Calculated properties

According to RPBE on rescaled rev-vdW-DF2 geometries, inward diffusion of H at the TiN(100) surface (adsorbed hydrogen at 9.8 atoms per nm² (7 per cell), only the most loosely bound atom leaving the adlayer, from its most favorable surface site to its most favorable site at most 2.15 Å below the surface) (remark: not checked against measurements; metastable, as a structure with two adatoms bonded lies lower; the saddle leads to a state with another adatom moved; not the effective barrier, as the route passes a lower minimum that would trap the atom) has a transition-state energy relative to the initial state, excluding zero-point energy of 1.56 eV.

According to r2SCAN+rVV10 on rescaled rev-vdW-DF2 geometries, outward diffusive transport of H at the mixed Co–Si termination of CoSi(100) (1.3 × 10¹⁴ H atoms/cm², migration from the most favorable site 2.15–4.3 Å deep to the most favorable one no deeper than 2.15 Å) (remark: not checked against measurements; the slab may have a lower magnetic state; not the effective barrier, as the route passes a lower minimum that would trap the atom) has a transition-state energy relative to the initial state, excluding zero-point energy of 0.35 eV.

According to rev-vdW-DF2, B diffusion into the Sc-terminated ScSi(010) surface (axes c < a < b, 1.7 B atoms/nm², from its most stable site up to 2.15 Å deep to that 2.15 to 4.3 Å deep) (remark: not checked against measurements; run without spin, though it may be magnetic; metastable, as a structure with a displaced host atom lies over 1 eV lower; the saddle leads to a state with a displaced host atom; not the effective barrier, as the route passes a lower minimum that would trap the atom) has a transition-state energy relative to the initial state, excluding zero-point energy of 0.81 eV.

According to rev-vdW-DF2, inward diffusion of N at the Al-terminated Al3Ti(110) surface (the most weakly bound atom of an adsorbed layer of 10.0 N atoms/nm² (7 per cell), with the others left on the surface, from its most stable site up to 2.15 Å deep to that 2.15 to 5 Å deep) (remark: not checked against measurements; the layer reconstructs the surface, and other reconstructions may be lower; a whole plane shifted sideways, so it may depend on the slab's size; metastable, as a structure with a displaced host atom lies lower; the saddle leads to a state with a displaced host atom; not the effective barrier, as the route passes a lower minimum that would trap the atom) has a transition-state energy relative to the initial state, excluding zero-point energy of 1.53 eV.

According to BEEF-vdW on rescaled rev-vdW-DF2 geometries, H migration (outward) at Mo₃Si(110) (Si termination) (1.5 × 10¹⁴ H atoms/cm², migration from the most favorable site 2.15–4.3 Å deep to the most favorable one no deeper than 2.15 Å) (remark: not checked against measurements; not the effective barrier, as the route passes a lower minimum that would trap the atom) has a transition-state energy relative to the initial state, excluding zero-point energy of 0.39 eV.

According to r2SCAN+rVV10 on rescaled rev-vdW-DF2 geometries, outward diffusion of N at the Ir(100) surface (1.7 N atoms/nm², from its most stable site 2.15 to 4.3 Å deep to that up to 2.15 Å deep) (remark: not checked against measurements; the real surface reconstructs, unlike this one; the saddle leads to a state with a displaced host atom; not the effective barrier, as the route passes a lower minimum that would trap the atom) has a transition-state energy relative to the initial state, excluding zero-point energy of 1.73 eV.

At the rev-vdW-DF2 level, inward diffusion of P at the Al-terminated γ-TiAl(110) surface (indices of the four-atom cell, 1.5 P atoms/nm², from its most stable site up to 2.15 Å deep to that 2.15 to 5 Å deep) (remark: not checked against measurements; a whole plane shifted sideways, so it may depend on the slab's size; not the effective barrier, as the route passes a lower minimum that would trap the atom) shows a transition-state energy relative to the initial state, excluding zero-point energy of 2.18 eV.

At the r2SCAN+rVV10 on rescaled rev-vdW-DF2 geometries level, F migration (outward) at NiAl(100) (Al termination) (10.6 fluorine adatoms per square nanometer (7 per cell), all left on the surface but the most weakly bound, which reaches its best buried site no deeper than 2.15 Å from its best site 2.15 to 4.3 Å down) (remark: not checked against measurements; run without spin, though it may be magnetic; not the effective barrier, as the route passes a lower minimum that would trap the atom) shows a transition-state energy relative to the initial state, excluding zero-point energy of 0.44 eV.

At the rev-vdW-DF2 level, phosphorus out-diffusion at the Si-terminated C49-TiSi₂(021) surface (axes a < c < b, 1.2 P atoms/nm², from its most stable site up to 2.37 Å deep to that on the surface) (remark: not checked against measurements; the real surface would probably be partly covered by its own adatoms; a host atom moved far off its site; metastable, as a structure with a displaced host atom lies over 1 eV lower; the saddle leads to a state with a displaced host atom; not the effective barrier, as the route passes a lower minimum that would trap the atom) shows a transition-state energy relative to the initial state, excluding zero-point energy of 0.02 eV.

According to rev-vdW-DF2, outward migration of oxygen at the aluminum-terminated θ-CuAl₂(001) surface (5.5 oxygen adatoms per square nanometer (4 per cell), all left on the surface but the most weakly bound, which reaches its best buried site no deeper than 2.15 Å from its best site 2.15 to 5 Å down) (remark: not checked against measurements; not the effective barrier, as the route passes a lower minimum that would trap the atom) has a transition-state energy relative to the initial state, excluding zero-point energy of 1.22 eV.

At the r2SCAN+rVV10 on rescaled rev-vdW-DF2 geometries level, O migration (outward) at ZrSi₂(021) (Si termination) (axes c < a < b, 1.6 O atoms/nm², from its most stable site 2.58 to 5.16 Å deep to that up to 2.58 Å deep) (remark: not checked against measurements; not the effective barrier, as the route passes a lower minimum that would trap the atom) shows a transition-state energy relative to the initial state, excluding zero-point energy of 0.75 eV.

At the r2SCAN+rVV10 on rescaled rev-vdW-DF2 geometries level, outward diffusion of O at the Si-terminated IrSi(011) surface (axes b < a < c, the most weakly bound atom of an adsorbed layer of 5.1 O atoms/nm² (4 per cell), with the others left on the surface, from its most stable site up to 2.15 Å deep to that on the surface) (remark: not checked against measurements; the layer reconstructs the surface, and other reconstructions may be lower; a whole plane shifted sideways, so it may depend on the slab's size; metastable, as a structure with another adatom moved lies lower; the saddle leads to a state with another adatom moved; not the effective barrier, as the route passes a lower minimum that would trap the atom) shows a transition-state energy relative to the initial state, excluding zero-point energy of 0.34 eV.

At the rev-vdW-DF2 level, inward diffusion of F at the W(110) surface (1.8 F atoms/nm², from its most stable site up to 2.15 Å deep to that 2.15 to 4.3 Å deep) (remark: not checked against measurements; not the effective barrier, as the route passes a lower minimum that would trap the atom) shows a transition-state energy relative to the initial state, excluding zero-point energy of 1.51 eV.

At the rev-vdW-DF2 level, S diffusion into the Si-terminated TaSi₂(10-12) surface (1.0 S atoms/nm², from the lowest-energy site within 2.15 Å below the surface to the lowest-energy site at a depth of 2.15–4.3 Å) (remark: not checked against measurements; a host atom moved far off its site; metastable, as a structure with a displaced host atom lies over 1 eV lower; the saddle leads to a state with a displaced host atom; not the effective barrier, as the route passes a lower minimum that would trap the atom) shows a transition-state energy relative to the initial state, excluding zero-point energy of 1.15 eV.

According to rev-vdW-DF2, Cl migration (outward) at PtSi(011) (Si termination) (axes b < a < c, 1.3 Cl atoms/nm², from its most stable site 2.37 to 4.73 Å deep to that on the surface) (remark: not checked against measurements; metastable, as a structure with a displaced host atom lies lower; the saddle leads to a state with a displaced host atom; not the effective barrier, as the route passes a lower minimum that would trap the atom) has a transition-state energy relative to the initial state, excluding zero-point energy of 0.22 eV.

At the rev-vdW-DF2 level, outward diffusive transport of P at the mixed Co–Si termination of CoSi₂(110) (1.2 × 10¹⁴ P atoms/cm², migration from the most favorable site 2.15–4.3 Å deep to the most favorable one no deeper than 2.15 Å) (remark: not checked against measurements; the saddle leads to a state with a displaced host atom; not the effective barrier, as the route passes a lower minimum that would trap the atom) shows a transition-state energy relative to the initial state, excluding zero-point energy of 0.19 eV.